When cristobalite-type GeO<sub>2</sub> (P4<sub>1</sub>2<sub>1</sub>2, no. 92) is calculated with HSE12, the theoretical max. energy gap near E<sub>F</sub> is 5.973 eV and the theoretical gap between the highest occupied and lowest unoccupied levels is 5.973 eV. When GeO2 (amorphous) is measured, the optical gap is 5.6 eV (absorption edge, fused glass).